Computed values

CoGe2O6Zn in No. 15; r²SCAN+U; formation energy: -1.75 eV per atom